At the HSE06 level, Mg4O9Sb2 in P-3c1 shows a magnetic moment per atom of 0.00 Bohr magnetons per atom.